Simulation summary

RPBE//rev-vdW-DF2 gives CO adsorbed on Si-terminated Mo3Si(110) precovered with 3.0 CO per nm² (simulation cell of 1.35 nm² in the surface plane) (remark: the same calculation in rev-vdW-DF2 missed its lab check on clean surfaces) an adsorption energy (negative if bound) of -1.22 eV and a change in adsorption energy from the clean surface (positive if weaker) of 0.08 eV.
RPBE//rev-vdW-DF2 gives N2H4 on NH/Mo(321) at a precoverage of 12.6 NH/nm² (simulation cell of 1.11 nm² in the surface plane) (remark: the same calculation in rev-vdW-DF2 missed its lab check on clean surfaces) an adsorption energy (negative if bound) of -0.25 eV and a change in adsorption energy from the clean surface (positive if weaker) of 0.88 eV.
vdW-DF2 gives octafluorocyclobutane adsorbed on θ-TaN(0001), with a full layer of NH in the places of the next N (coverage 1.12 per nm², intact) (remark: not checked against measurements; an idealized termination) an adsorption energy (negative if bound) of -0.34 eV.
RPBE//rev-vdW-DF2 predicts that Ru(CH2CHCHCH2)(PhEt) adsorbed on Ru(0001) precovered with 7.5 O per nm² (1.59 nm² cell, PhEt: ethylbenzene) (remark: the same calculation in rev-vdW-DF2 missed its lab check on clean surfaces; an adsorbate's ring lies on the surface, and has nearly left its metal; an adsorbed state may be short-lived) has an adsorption energy (negative if bound) of 0.69 eV.
rev-vdW-DF2 gives BH3 adsorbed on the Rh(100) surface (remark: this method missed its lab check) an adsorption energy (negative if bound) of -2.87 eV.
rev-vdW-DF2//r²SCAN+rVV10 predicts that pyridine adsorbed on bare amorphous Al2O3 (coverage 0.90 per nm², intact) (remark: not checked against measurements; one small patch, and a learned potential made the glass; a bond of the surface opens) has an adsorption energy (negative if bound) of -1.64 eV.
rev-vdW-DF2//r²SCAN+rVV10 gives SiMe4 adsorbed on aminated monoclinic HfO2(001), with 3.8 bridging NH2 and 3.8 bridging OH per nm² (undissociated, 0.95 molecules/nm²) (remark: not checked against measurements; the surface is metastable, as it has a lower form) an adsorption energy (negative if bound) of -0.38 eV.
RPBE//rev-vdW-DF2 gives Ir(C2H4)2(acac) adsorbed on Ir(111) precovered with 2.5 acac per nm² (1.61 nm² cell, acac: acetylacetonate) (remark: the same calculation in rev-vdW-DF2 missed its lab check on clean surfaces) an adsorption energy (negative if bound) of 0.53 eV.
ωB97M-V//r²SCAN+rVV10 predicts that Mo(CO)6 on the fully Si–H terminated 4H-SiC(0001) surface (undissociated, 1.02 molecules/nm²) (remark: not checked against measurements) has an adsorption energy (negative if bound) of -0.37 eV.
RPBE//rev-vdW-DF2 gives HCl adsorbed on Si-terminated tetragonal WSi2(112) precovered with 7.2 O per nm² (1.24 nm² cell) (remark: the same calculation in rev-vdW-DF2 missed its lab check on clean surfaces; the surface itself rearranges; the layer rearranges into a lower form than its reference; the layer has a lower arrangement that the search missed; the search may have missed a lower arrangement of the layer; may include a further rebuilding of the surface) an adsorption energy (negative if bound) of 0.09 eV and a change in adsorption energy from the clean surface (positive if weaker) of 0.07 eV.
RPBE//rev-vdW-DF2 gives atomic Cl adsorbed on Si-terminated IrSi(011) (axes b < a < c) precovered with 12.7 F per nm² (1.57 nm² cell) (remark: the same calculation in rev-vdW-DF2 missed its lab check on clean surfaces; the surface itself rearranges; the layer rearranges into a lower form than its reference; an adsorbed state may be short-lived; the search may have missed a lower arrangement of the layer; may include a further rebuilding of the surface; the layer is metastable) an adsorption energy (negative if bound) of -1.39 eV and a change in adsorption energy from the clean surface (positive if weaker) of 1.90 eV.
rev-vdW-DF2 gives SiH3CH3(ads) on (Ni,Si)-terminated NiSi(111) with CH2CHCH2(ads) already present at 1.7 nm⁻² (simulation cell of 1.16 nm² in the surface plane) (remark: this method missed its lab check on clean surfaces) an adsorption energy (negative if bound) of -0.35 eV and a change in adsorption energy from the clean surface (positive if weaker) of 0.02 eV.
HSE06-D3//r²SCAN+rVV10 predicts that GaEt3 adsorbed on chlorinated rutile TiO2(110), with 2.6 terminal Cl and 2.6 bridging Cl per nm² (undissociated, 0.87 molecules/nm²) (remark: not checked against measurements; depends on the slab's thickness; at best metastable, as a reacted form is lower in r2SCAN+rVV10) has an adsorption energy (negative if bound) of -1.42 eV.
optB88-vdW//rev-vdW-DF2 gives SiH4 adsorbed on Si-terminated tetragonal MoSi2(112) precovered with 1.8 C6H6 per nm² (simulation cell of 1.65 nm² in the surface plane) (remark: the same calculation in rev-vdW-DF2 missed its lab check on clean surfaces) an adsorption energy (negative if bound) of -0.39 eV.
r²SCAN+rVV10//rev-vdW-DF2 gives Co(iPr-dad)2 adsorbed on Si-terminated CoSi2(111) precovered with 16.1 Si per nm² (1.49 nm² cell, iPr-dad: 1,4-diisopropyl-1,4-diazabutadiene) (remark: the same calculation in rev-vdW-DF2 missed its lab check on clean surfaces) an adsorption energy (negative if bound) of -1.66 eV.
HSE06-D3//r²SCAN+rVV10 gives InMe3 adsorbed on amorphous Ta2O5 with 4.7 OH per nm² (undissociated, 0.79 molecules/nm²) (remark: not checked against measurements; partly dissociated, with a bond stretched by over 18%; distant slab atoms move, so it may depend on the cell's size; one small patch, and a learned potential made the glass; the surface is metastable, as it has a lower form) an adsorption energy (negative if bound) of -1.34 eV.
HSE06-D3//r²SCAN+rVV10 predicts that SiHMe3 adsorbed on bare β-Si3N4(0001) (coverage 0.67 per nm², intact) (remark: not checked against measurements; the surface is metastable, as it has a lower form; at best metastable, as a reacted form is lower in r2SCAN+rVV10) has an adsorption energy (negative if bound) of -1.63 eV.
r²SCAN+rVV10 predicts that HBr on the GaAs(100)-(2×2):As-S dimer surface (undissociated, 0.78 molecules/nm²) (remark: not checked against measurements) has an adsorption energy (negative if bound) of -0.41 eV.
r²SCAN+rVV10//rev-vdW-DF2 gives AlH(N(CH3)2)2 adsorbed on the mixed Al/Ru termination of RuAl(110) (remark: the same calculation in rev-vdW-DF2 missed its lab check; the slab's lower magnetic state isn't used) an adsorption energy (negative if bound) of -3.92 eV and a formation energy (against Al(s), CH4(g), NH3(g) and H2(g)) of 0.30 eV.
optB88-vdW//rev-vdW-DF2 predicts that the HCN/IrAl(110) adsorption system (Al/Ir-terminated, 15.6 Al/nm² preadsorbed) (simulation cell of 1.02 nm² in the surface plane) (remark: the same calculation in rev-vdW-DF2 missed its lab check on clean surfaces) has an adsorption energy (negative if bound) of -1.82 eV and a change in adsorption energy from the clean surface (positive if weaker) of -0.74 eV.
HSE06-D3//r²SCAN+rVV10 gives InMe3 adsorbed on a free monolayer of MoSe2 (undissociated, 0.66 molecules/nm²) (remark: not checked against measurements) an adsorption energy (negative if bound) of -0.85 eV.
ωB97M-V//r²SCAN+rVV10 predicts that SiMe3(NMe2) adsorbed on α-cristobalite SiO2(101) with 4.9 Cl per nm² (coverage 0.61 per nm², intact) (remark: not checked against measurements) has an adsorption energy (negative if bound) of -0.46 eV.
r²SCAN+rVV10 predicts that HNMe2 adsorbed on AlN(0001), with OH on three in four of the top Al atoms and H2O on the rest (coverage 1.00 per nm², intact) (remark: not checked against measurements; the slab has an unscreened polarization field; the surface is metastable, as it has a lower form; at best metastable, as a reacted form is lower in r2SCAN+rVV10) has an adsorption energy (negative if bound) of -0.64 eV.
RPBE-D3//r²SCAN+rVV10 predicts that HBr on the fluorinated MgO(111) surface (bridging F, 13.1 per nm²) (undissociated, 1.09 molecules/nm²) (remark: not checked against measurements) has an adsorption energy (negative if bound) of -0.19 eV.
r²SCAN+rVV10 gives SiH2(NEt2)2 adsorbed on bare Ta(110) (undissociated, 0.81 molecules/nm²) (remark: this method missed its lab check; at best metastable, as a reacted form is lower in r2SCAN+rVV10) an adsorption energy (negative if bound) of -3.44 eV.
RPBE-D3//r²SCAN+rVV10 predicts that aniline adsorbed on GaN(0001), with three F for every four top Ga atoms (coverage 0.95 per nm², intact) (remark: not checked against measurements; the slab has an unscreened polarization field; a bond of the surface opens) has an adsorption energy (negative if bound) of -2.85 eV.
r²SCAN+rVV10//rev-vdW-DF2 gives HI on Si-terminated NiSi2(111) with 6.9 I atoms per nm² preadsorbed (simulation cell of 1.15 nm² in the surface plane) (remark: the same calculation in rev-vdW-DF2 missed its lab check on clean surfaces; an adsorbed state may be short-lived) an adsorption energy (negative if bound) of -0.38 eV.
HSE06-D3//r²SCAN+rVV10 predicts that ZnEt2 adsorbed on hydroxylated monoclinic ZrO2(001), with 7.5 bridging OH per nm² (undissociated, 0.93 molecules/nm²) (remark: not checked against measurements) has an adsorption energy (negative if bound) of -1.21 eV.
rev-vdW-DF2//r²SCAN+rVV10 gives ZrCl4 adsorbed on graphite(0001) (coverage 0.77 per nm², intact) (remark: not checked against measurements) an adsorption energy (negative if bound) of -0.44 eV.
rev-vdW-DF2 gives atomic F adsorbed on Si-terminated PtSi(011) (axes b < a < c) precovered with 12.7 Pt per nm² (simulation cell of 1.58 nm² in the surface plane) (remark: this method missed its lab check on clean surfaces; the surface itself rearranges; the layer has a lower arrangement that the search missed; the layer is metastable) an adsorption energy (negative if bound) of -5.07 eV.
RPBE//rev-vdW-DF2 gives atomic Br on Al3Ti(110), Al termination, precovered by 8.6 Br per nm² (simulation cell of 1.4 nm² in the surface plane) (remark: the same calculation in rev-vdW-DF2 missed its lab check on clean surfaces; the surface itself rearranges; the layer rearranges into a lower form than its reference; an adsorbed state may be short-lived; the layer has a lower arrangement that the search missed; may include a further rebuilding of the surface) an adsorption energy (negative if bound) of -0.88 eV and a change in adsorption energy from the clean surface (positive if weaker) of 1.96 eV.
rev-vdW-DF2 predicts that SiHBr3* on Si-terminated Mo5Si3(110) (remark: this method missed its lab check) has an adsorption energy (negative if bound) of -0.53 eV and a formation energy (against HBr(g), SiH4(g) and H2(g)) of -2.82 eV.